First-principles data

Crystal; Symmetry; Method; Electron effective mass mn* (density of states) [m₀]; Conduction band effective density of states Nc at room temperature [per cm³]; Energy of the next conduction band above the lowest one [eV]; Effective hole mass [m₀]; mh* (DOS) [m₀]; Effective density of states at the valence band edge at room temperature [per cm³]
monoclinic NaBaB5O9; P21/c; r2SCAN; 0.73; 1.6e+19; 0.45; 33; 21; 2.5e+21